Simulation summary

1. amorphous InGaZnO4 of low density (5.53 g/cm³), Zn atom (neighbours O at 1.85, 1.96, 1.99 and 2.04 Å; nearest metal In at 3.08 Å; 3.91 Å from the defect) at interstitial H (charge 0; as H on metal; nearest metals Zn at 1.7 Å, Zn at 1.7 Å, Ga at 3.0 Å, Zn at 3.3 Å and In at 3.4 Å): LAK on r²SCAN geometries (remark: a learned potential made the glass; the structure isn't a minimum in HSE06; the isotropic part lacks core polarization; this form is never the stable one in HSE06) ⁶⁷Zn isotropic hyperfine parameter A_iso 11.0 MHz, ⁶⁷Zn HFC tensor principal value of least magnitude 8.0 MHz, ⁶⁷Zn hyperfine tensor eigenvalue of second-largest magnitude 9.6 MHz, ⁶⁷Zn hyperfine principal value (largest in magnitude) 15.3 MHz
2. amorphous SiO2 film surface with an areal OH density of 4.1/nm², reaction [C4H11O2Si]* + Ru(tmm)(CO)3 → [C4H11O2Si]Ru(tmm)(CO)2* + CO (Ru(tmm)(CO)3 = tricarbonyl(trimethylenemethane)ruthenium) at a full inhibitor layer of butyltrihydroxysilane (bound by Si(nBu)(OH)3 + H* → SiC4H11O2* + H2O; 2.8 per nm²), less one molecule per cell,, supercell area 1.45 nm², p_gas = 10 Pa: transition-state theory on r²SCAN+rVV10 (remark: not checked against measurements; from a constrained structure, not a true saddle; one patch of a glass that a learned potential made; the slab has a lower form; with estimated vibrations) log10 of the site-normalized net reaction rate in s⁻¹ at 150 °C, with competing channels neglected -16.2, log10 of the site-normalized net reaction rate in s⁻¹ at 250 °C, with competing channels neglected -13.4, log10 of the site-normalized net reaction rate in s⁻¹ at 350 °C, with competing channels neglected -11.5